DFT results

crystal; space group; system; theory; remark; result
GaAlPAs; P3m1, No. 156; -0.5% isotropic strain within the (0001) plane; GFN1-xTB (tight binding); -; cell volume per atom 22.2 Å³/atom
Ta₂VSi₆; C222, No. 21; -1.5% isotropic strain within the (001) plane; SevenNet-l3i5 (machine-learned potential); -; cell volume per atom 13.9 Å³/atom
lithium gallium ditelluride; R3m, No. 160; using the LiInTe₂ cell parameters; DFT (PBE); -; bulk modulus B0 13 GPa
Ag₄VFe₃O₈; P1, No. 1; -; PBE+U; -; "lattice constant a 3.075 Å; b-axis length 3.086 Å; length of lattice vector c 25.12 Å"
Ti5CN4; C2/m; -1% biaxial strain in the (001) plane; DFT (PBEsol); -; "d_max from Ti to its first coordination shell 2.138 Å; lattice strain Δd/d0 of the (001) planes 0.524 %"
GaBN₂; P3m1, No. 156; -; GLLB-SC; -; hole effective mass mh* harmonically averaged over directions 0.697 m₀
K2VNbO6; Fm-3m; -; DFT-LDA; doubtful; me* 0.37 m₀
FeSbS₄; Cm, No. 8; strained +4.5% in shear between [010] and [001]; DFT-LDA; -; "density of states within about 0.4 eV of the Fermi energy 0.779 states/eV per atom; maximum site-projected spin moment 1.632 μB"
ReMoO₆; P4mm, No. 99; -; DFT-LDA; doubtful: it includes the strain energy of another functional's geometry; formation enthalpy -2.17 eV per atom
siderite (iron(II) carbonate); -; -; optB88-vdW; not the ground state; magnetic moment 0.00 Bohr magnetons per atom
Hf₂ZrTaSe₈; -; ultrathin sheet, in-plane uniaxial ε = -0.5%, ⊥ shortest lattice translation; WC; -; vacuum work function 5.15 eV
CoAu3AgCd3; P4mm; -1.6% uniaxial strain along [001]; DFT (PBEsol); -; "density of states within about 0.2 eV of the Fermi energy 0.561 states/eV per atom; spin polarisation near the Fermi level -49.27 %; maximum site-projected spin moment 1.528 μB"